Computed values

compound & symmetry & system & theory & lattice parameter a [angstrom] & lattice constant c [angstrom] & D_calc [g cm⁻³] & average nearest-neighbor distance [angstrom] & minimum first-shell coordination distance d_min of As [angstrom] & largest As–ligand distance in the first coordination shell [angstrom] \\
\hline
Al2AsSb & P4/mmm & at 4 GPa & DFT-r2SCAN & 3.854 & 5.401 & 5.188 & 2.700 & 2.700 & 2.725 \\